## (101)-oriented α-cristobalite SiO2 with a single-silanol surface concentration of 4.9 × 10¹⁴ cm⁻², C atom (in C6H17N3Zr; bonded to 3 H and N; one of 5 alike) of the adsorbed product of the step O-Zr(NMe2)3* + H → O-Zr(NMe2)2(NMeCH2)* + H2 (earlier: Zr(NMe2)4 binds at O-H and loses NMe2 as HNMe2), surface coverage 0.61 nm⁻²
HSE06 ΔSCF on r2SCAN+rVV10 geometries results
remark: not checked against measurements; the product may have lower forms
C 1s core-level shift (CLS) vs. gas-phase Zr(NMe2)4 C bonded to 3 H and N, mean of 8 alike atoms: -0.14 eV